Computed values

compound	space group	case	theory	remark	result
beta-gallia	-	point defect K_Ga, Ga site with O coordination number 6 and average bond distance 2.00 Å, supercell moment 0 μB for charge 0, 1 μB for charge -1	r2SCAN	one charge is never the lowest (negative U); the host also self-traps holes; from an extrapolated curve; such barriers missed their lab check, and real ones can be far lower	classical capture barrier from the configuration-coordinate curves (hole capture at charge -1) 0.42 eV
α-Al2O3	R-3c	interstitial Ta, net spin 2 μB at charge +1 and 1 μB at charge 0	DD-r2SCAN	from an extrapolated curve; such barriers missed their lab check, and real ones can be far lower	classical capture barrier from the configuration-coordinate curves (electron capture at charge +1) 0.14 eV